Computed values

We ran GGA-PBEsol on NbZrO4 (P-4m2) (-0.5% biaxial strain in the (110) plane) and found that its average DOS within approximately ±0.2 eV of the Fermi level is 0.635 states/eV per atom.

We ran LDA on a two-dimensional crystal of Re1 S2 Se2 Ti1 and found that its average DOS within approximately ±0.2 eV of the Fermi level is 0.341 states/eV per atom.

We ran PBE+D2 on Ag1 Al1 Co1 (P3m1) and found that its average DOS within approximately ±0.2 eV of the Fermi level is 0.775 states/eV per atom, its mean Fermi velocity ⟨vF⟩ is 2.996 10⁵ m/s, its near-EF spin polarization is -51.08 % and its largest atomic spin magnetic moment is 1.264 μ_B.

We ran GGA-PBEsol on Ga2Ni2Sn (P4/mbm) and found that its average DOS within approximately ±0.2 eV of the Fermi level is 0.440 states/eV per atom.

We ran GGA-PBEsol on L11 NiCu (R-3m) (-0.8% uniaxial strain along [1-100]) (remark: doubtful) and found that its average DOS within approximately ±0.2 eV of the Fermi level is 0.846 states/eV per atom.

We ran GGA-PBE on Ge2 Rh2 Y1 (I4/mmm) and found that its average DOS within approximately ±0.2 eV of the Fermi level is 0.482 states/eV per atom.

We ran WC on cupric oxide (CuO) (P63mc) and found that its average DOS within approximately ±0.2 eV of the Fermi level is 1.115 states/eV per atom and its mean Fermi velocity ⟨vF⟩ is 2.283 10⁵ m/s.

We ran vdW-DF-cx on Al4 Ni3 (C2/m) ([001], [010] shear strain component = +2.25%) and found that its average DOS within approximately ±0.2 eV of the Fermi level is 0.493 states/eV per atom.

When Sn3C6Si (R3m) is calculated with LDA, the average DOS within approximately ±0.2 eV of the Fermi level is 0.162 states/eV per atom.

When divanadium hydride (V2H) (C222) is calculated with GGA-PBE, the average DOS within approximately ±0.2 eV of the Fermi level is 0.692 states/eV per atom and the mean Fermi velocity ⟨vF⟩ is 3.300 10⁵ m/s.

We ran r2SCAN+D4 on AgInBr4 (P3m1) and found that its average DOS within approximately ±0.2 eV of the Fermi level is 0.876 states/eV per atom.

We ran WC on BaCaNb2O6 (Fm-3m) (on the lattice of BaSrNb2O6) and found that its average DOS within approximately ±0.2 eV of the Fermi level is 0.255 states/eV per atom.